Simulation summary

Crystal, Symmetry, Theory, Theoretical VBM–CBM gap [eV]
IrNi5, P-62m, DFT-LDA, 0.0